At the PBEsol+D3(BJ) level, CdHgS2 (I-42d) shows a cell volume per atom of 24 Å³/atom.
According to PET-OMat-S (machine-learned potential), Al$_3$Ag (#129) has a cell volume per atom of 17 Å³/atom.